Computed values

Within MACE-MPA-0 (machine-learned potential), the (0 0 1) surface plane of MgPd₂Ag₆ in C2/m (film 12.0 angstroms in thickness) is found to have a surface energy of 0.92 J/m2. Within DFT-HSE06, the (1 0 0) surface plane of rubidium trichlorostannate (RbSnCl₃) in P2₁/m (film 10.9 angstroms in thickness) is found to have a surface energy of 0.09 J/m2. Within r2SCAN+D3(BJ), the (10-10) surface plane of ZrPtSi in P-62m (film 9.5 angstroms in thickness) (remark: doubtful: it includes the strain energy of another functional's geometry) is found to have a surface energy of 2.52 J/m2. The (1 1 0) surface plane of V₅Mo₄ in I4/mmm (film 12.9 angstroms in thickness) was studied in DFT-PBEsol, where its surface energy equals 2.95 J/m2. Within DFT-PBEsol, the (1 0 0) surface plane of NbW₂Mo₄ in Fmmm (film 4.7 angstroms in thickness) is found to have a surface energy of 3.64 J/m2. Within DFT-r2SCAN, the (1 0 0) surface plane of La₂YNi₂B₂N₃ in I4/mmm (film 3.6 angstroms in thickness) is found to have a surface energy of 1.49 J/m2. Within MACE-MPA-0 (machine-learned potential), the (11-20) surface plane of Ti₂Ta₂Ru₃Cu in R3m (film 4.4 angstroms in thickness) is found to have a surface energy of 1.89 J/m2. Within DFT (LDA), the (0 1 0) surface plane of YWN₃ in Pmc2₁ (film 5.9 angstroms in thickness) (remark: doubtful: it includes the strain energy of another functional's geometry) is found to have a surface energy of 1.10 J/m2. Within DFT-r2SCAN, the (10-10) surface plane of Cs₃ClBr₂ in P-3m1 (film 13.0 angstroms in thickness) is found to have a surface energy of 0.28 J/m2. The (100) surface of YRuZn2 in I4/mmm (4.0 Å film) was studied in DFT-r2SCAN, where its surface energy equals 1.14 J/m2. Within DFT-HSE06, the (1 0 0) surface plane of CaGa₃Al in I4mm (film 6.5 angstroms in thickness) (remark: doubtful: it includes the strain energy of another functional's geometry) is found to have a surface energy of 0.76 J/m2. Within DFT-r2SCAN, the (1 0 1) surface plane of Nb₅WMo₄ in P4/mmm (film 6.3 angstroms in thickness) is found to have a surface energy of 3.23 J/m2.